1. Rh4PdPt2 (R-3m): DFT-r2SCAN volume per atom 14.4 Å^3/atom
2. CeIn2PuSe4 (P2/m): r2SCAN+rVV10 volume per atom 29.9 Å^3/atom
3. Eu₂LaB₂N₄ (Immm): DFT-r2SCAN volume per atom 13.7 Å^3/atom
4. Cu₂EuCa₂O₄Cl₂ (I4/mmm): r2SCAN+U volume per atom 14.8 Å^3/atom